Relaxed structures from a DFT study of NO adsorbed on Si/Ti-terminated C54-TiSi2(131) (axes a < b < c)

They can include metastable forms and reference structures, such as a clean host or a free molecule. Learned potentials proposed many of the starting structures, and made any amorphous part.

A slab (NOSi48Ti24), relaxed in rev-vdW-DF2 with the first 36 atoms held:
74
Lattice="11.2998 0 0 -0.3276 9.7828 0 0 0 22.5" pbc="T T F"
Ti 2.534 0.134 6.02
Si -0.004 1.211 6
Si 8.731 2.317 6.04
Ti 6.192 3.394 6.02
Si 3.653 4.472 6
Si 1.088 5.578 6.04
Ti 9.849 6.655 6.02
Si 7.311 7.733 6
Si 4.746 8.839 6.04
Si 6.667 0.95 6.576
Si 4.103 2.057 6.615
Ti 1.564 3.134 6.596
Si 10.325 4.211 6.576
Si 7.76 5.317 6.615
Ti 5.221 6.395 6.596
Si 2.682 7.472 6.576
Si 0.117 8.578 6.615
Ti 8.879 9.656 6.596
Si 4.083 0.167 8.302
Si 1.518 1.274 8.342
Ti 10.279 2.351 8.322
Si 7.74 3.428 8.302
Si 5.175 4.535 8.342
Ti 2.636 5.612 8.322
Si 0.098 6.689 8.302
Si 8.832 7.796 8.342
Ti 6.294 8.873 8.322
Si 8.189 1.013 8.918
Ti 5.651 2.09 8.898
Si 3.112 3.168 8.878
Si 0.547 4.274 8.918
Ti 9.308 5.351 8.898
Si 6.769 6.428 8.878
Si 4.204 7.535 8.918
Ti 1.666 8.612 8.898
Si 10.427 9.69 8.878
Si 0.509 2.395 10.624
Si 4.174 5.644 10.613
Si 7.825 8.903 10.614
Si 5.601 0.261 10.687
Ti 3.049 1.33 10.677
Si 9.256 3.516 10.679
Ti 6.704 4.585 10.675
Si 1.601 6.765 10.662
Ti 10.35 7.846 10.664
Si 3.212 8.659 11.146
Ti 9.724 1.041 11.212
Si 7.228 2.155 11.178
Ti 2.08 4.296 11.219
Si 10.875 5.407 11.188
Si 0.925 0.009 11.251
Si 4.605 3.265 11.297
Si 8.262 6.52 11.292
Ti 5.727 7.564 11.251
Si 0.629 7.812 12.838
Ti 7.189 0.309 12.877
Si 4.685 1.299 12.925
Ti 10.806 3.536 12.89
Si 8.347 4.532 12.898
Si 5.681 5.686 12.945
Si 1.982 2.449 12.969
Ti 3.145 6.844 12.958
Si 9.316 8.99 12.989
Si 11.249 1.042 13.48
Ti 6.217 3.262 13.468
Si 3.617 4.288 13.491
Si 1.081 5.396 13.518
Ti 9.864 6.509 13.464
Si 7.351 7.569 13.51
Si 4.972 8.688 13.489
Si 8.768 2.12 13.551
Ti 2.243 9.694 13.567
N 3.532 8.151 14.405
O 2.831 9.033 15.242

A slab (NOSi48Ti24), relaxed in rev-vdW-DF2 with the first 36 atoms held:
74
Lattice="11.2998 0 0 -0.3276 9.7828 0 0 0 22.5" pbc="T T F"
Ti 2.534 0.134 6.02
Si -0.004 1.211 6
Si 8.731 2.317 6.04
Ti 6.192 3.394 6.02
Si 3.653 4.472 6
Si 1.088 5.578 6.04
Ti 9.849 6.655 6.02
Si 7.311 7.733 6
Si 4.746 8.839 6.04
Si 6.667 0.95 6.576
Si 4.103 2.057 6.615
Ti 1.564 3.134 6.596
Si 10.325 4.211 6.576
Si 7.76 5.317 6.615
Ti 5.221 6.395 6.596
Si 2.682 7.472 6.576
Si 0.117 8.578 6.615
Ti 8.879 9.656 6.596
Si 4.083 0.167 8.302
Si 1.518 1.274 8.342
Ti 10.279 2.351 8.322
Si 7.74 3.428 8.302
Si 5.175 4.535 8.342
Ti 2.636 5.612 8.322
Si 0.098 6.689 8.302
Si 8.832 7.796 8.342
Ti 6.294 8.873 8.322
Si 8.189 1.013 8.918
Ti 5.651 2.09 8.898
Si 3.112 3.168 8.878
Si 0.547 4.274 8.918
Ti 9.308 5.351 8.898
Si 6.769 6.428 8.878
Si 4.204 7.535 8.918
Ti 1.666 8.612 8.898
Si 10.427 9.69 8.878
Si 0.51 2.396 10.638
Si 4.183 5.643 10.604
Si 7.823 8.906 10.618
Si 5.589 0.256 10.677
Ti 3.045 1.333 10.669
Si 9.243 3.498 10.656
Ti 6.701 4.58 10.663
Si 1.62 6.783 10.679
Ti 10.361 7.849 10.674
Ti 9.722 1.028 11.216
Si 7.215 2.136 11.183
Ti 2.094 4.307 11.233
Si 10.872 5.396 11.179
Ti 5.736 7.567 11.224
Si 3.235 8.687 11.177
Si 0.946 0.006 11.277
Si 4.609 3.263 11.292
Si 8.245 6.531 11.253
Si 8.268 4.548 12.812
Ti 7.126 0.253 12.874
Si 4.677 1.281 12.901
Si 2.065 2.457 12.945
Ti 3.218 6.83 12.855
Si 0.693 7.812 12.915
Si 5.664 5.721 12.975
Si 9.269 8.959 12.959
Ti 10.764 3.625 13.111
Si 11.259 0.976 13.447
Ti 2.527 0.025 13.466
Si 8.679 2.099 13.48
Ti 6.208 3.25 13.463
Si 3.689 4.335 13.534
Si 1.324 5.472 13.508
Ti 9.867 6.435 13.486
Si 7.279 7.564 13.508
Si 4.753 8.66 13.546
N -0.125 5.201 14.489
O 10.911 3.902 14.999
